DFT-r2SCAN predicts that an O atom (of a hydroxyl; neighbours In at 2.18 Å (which has 3 O), In at 2.38 Å (6 O), In at 2.42 Å (5 O); H at 0.969 Å; 0.97 Å from the defect) at interstitial H (charge -1; as a hydroxyl; nearest metals Ga at 2.6 Å, In at 2.7 Å, In at 2.7 Å, In at 2.9 Å and Zn at 3.0 Å) in low-density amorphous InGaZnO<sub>4</sub> (5.24 g/cm³) (remark: such values missed their lab check; a learned potential made the glass; metals trap two of the electrons, and in HSE06 such forms are almost never as stable as charge +1; includes a lasting rearrangement of the glass) has a ¹⁷O quadrupole coupling C_Q (eQV_zz/h) of -6.47 MHz and a η (EFG) of 0.51.